First-principles data

| Formula | Functional | Shortest Ta-Cl distance (centre to ligand) [Å] | Longest Ta-Cl distance (centre to ligand) [Å] | Ta-N distance (centre to ligand) [Å] | Intrinsic atomic orbital charge on the central Ta [e] | Bader charge on the central Ta [e] |
|---|---|---|---|---|---|---|
| gaseous TaCl4(NEt2) | PBE0-D3(BJ) | 2.310 | 2.338 | 1.896 | 1.37 | 2.62 |